formula & space group & theory & density of states within about 0.4 eV of the Fermi level [states/eV per atom] \\
\hline
GeSi$_{2}$Ti$_{5}$ & Ama2, no. 40 & EV93 & 0.686 \\